DFT results

We ran r²SCAN+U on Mn16GeSi15O48 (#1) and found that its volume per atom is 12 Å³ per atom.
When YSc15Ge32 (#8) is calculated with r²SCAN, the volume per atom is 19 Å³ per atom.
We ran r²SCAN+U on Ba7PbCu24O32 (#69) and found that its volume per atom is 15 Å³ per atom.
When ScZr2In (#139) is calculated with r²SCAN, the volume per atom is 23 Å³ per atom.
We ran rev-vdW-DF2 on MgAl2Te4 (#166) and found that its volume per atom is 31 Å³ per atom.
When LiPb31Se32 (Pm-3m) (no spin) is calculated with r²SCAN+rVV10, the volume per atom is 29 Å³ per atom.
We ran r²SCAN on CuPtAsSe2 (#36) and found that its volume per atom is 19 Å³ per atom.
We ran r²SCAN on Sc2NbCrC3 (#12) and found that its volume per atom is 13 Å³ per atom.